According to HSE06, C3H7NS (space group P212121) has a calculated Eg of 3.80 eV.